{"formula": "a-InGaZnO4 obtained at a quenching rate of 3 K ps⁻¹", "case": "O atom (bonded to 3 In and 1 Ga at 1.90 to 2.27 Å), defect-free, quenched sample 3", "xc": "LAK on r²SCAN geometries", "remark": "such values missed their lab check; a learned potential made the glass", "quadrupole coupling C_Q of ¹⁷O [MHz]": -2.78}
{"formula": "α-quartz SiO2", "sg": "P3221", "case": "Mg on Si's site next to Sn on Si's site, net spin 1 μB at charge +1 and 0 μB at charge 0", "xc": "DD-r²SCAN", "remark": "it has rearranged away from the named sites; the same atoms are lower as another defect; such values missed their lab check", "vertical emission energy if radiative (electron capture at charge +1) [eV]": 5.27, "vertical photoionization energy (electron release from charge 0) [eV]": 9.40, "vertical emission energy if radiative (hole capture at charge 0) [eV]": 1.18, "vertical photoionization energy (hole release from charge +1) [eV]": 5.31}